We ran MGGAC on LaAlOSe2 [P4/nmm] and found that its direction-averaged hole mass m_h (harmonic mean) is 0.546 mₑ. We ran HSE06+D3 on rhombohedral H6SeSBr2 [R3m, No. 160] (+0.5% biaxial strain parallel to (0001)) (remark: doubtful) and found that its direction-averaged hole mass m_h (harmonic mean) is 0.826 mₑ. When ZnCN2 [R-3m] is calculated with rSCAN (remark: doubtful), the direction-averaged hole mass m_h (harmonic mean) is 0.873 mₑ. When monoclinic C22H14N2O2S [C2/c, No. 15] is calculated with r2SCAN+D4 (remark: doubtful), the direction-averaged hole mass m_h (harmonic mean) is 7.458 mₑ. We ran rVV10 on rhombohedral GeBi2Te4 [R-3m, No. 166] (uniaxial ε_[11-20] = -3.6%, ε_⊥ = 0) and found that its direction-averaged hole mass m_h (harmonic mean) is 0.083 mₑ, its E(ε) − E(0) is 10.70 meV/atom and its uniaxial stress (+ tensile, − compressive) is -2.918 GPa. We ran r2SCAN+rVV10 on O3-ScNaO2 and found that its direction-averaged hole mass m_h (harmonic mean) is 1.008 mₑ. We ran PBEsol+D3(BJ) on tetragonal BSb [P4_2/mnm, No. 136] (shear strain of +1.2% between the [110] and [001] directions) and found that its direction-averaged hole mass m_h (harmonic mean) is 0.290 mₑ, its E(ε) − E(0) is 0.606 meV/atom and its shear stress is 0.876 GPa. We ran HSE06+D3(BJ) on triclinic N [P-1, No. 2] (pressurized to 3 GPa) (remark: doubtful) and found that its direction-averaged hole mass m_h (harmonic mean) is 4.259 mₑ. When tetragonal Al2GeSe [I-42d, No. 122] is calculated with r2SCAN+D3(BJ), the direction-averaged hole mass m_h (harmonic mean) is 0.528 mₑ. We ran r2SCAN on cubic magnesium carbide (Mg2C) [Fm-3m, No. 225] (-1.5% biaxial strain parallel to (001)) and found that its direction-averaged hole mass m_h (harmonic mean) is 0.684 mₑ, its E(ε) − E(0) is 5.862 meV/atom and its average in-plane normal stress (+ tensile, − compressive) is -4.844 GPa. When YAlCO [R-3m] is calculated with r2SCAN, the direction-averaged hole mass m_h (harmonic mean) is 0.408 mₑ. We ran r2SCAN on trigonal rubidium sodium lead phosphide (RbNaPb2P2) [P3m1, No. 156] and found that its direction-averaged hole mass m_h (harmonic mean) is 0.471 mₑ. When Ba2Sr2Se3Te [Pmmm] (+2% biaxial strain in the (001) plane, other dimensions held) is calculated with r2SCAN, the direction-averaged hole mass m_h (harmonic mean) is 0.481 mₑ, the E(ε) − E(0) is 7.592 meV/atom and the average in-plane normal stress (+ tensile, − compressive) is 1.686 GPa. When C4H21NO6 [P21/m] (at 1 GPa) is calculated with LDA (remark: doubtful: the cell isn't fully relaxed), the direction-averaged hole mass m_h (harmonic mean) is 4.768 mₑ. When K2SrTa2O7 [I4/mmm] is calculated with r2SCAN, the direction-averaged hole mass m_h (harmonic mean) is 1.940 mₑ. We ran PBEsol on monoclinic magnesium tantalum nitride (Mg2TaN3) [C2/c, No. 15] and found that its direction-averaged hole mass m_h (harmonic mean) is 0.589 mₑ, its G_VRH is 73.27 GPa, its VRH-averaged elastic modulus E is 190.0 GPa, its Poisson's ratio (Hill) is 0.296 and its longitudinal wave speed c_L in a polycrystal is 6.413 km s⁻¹.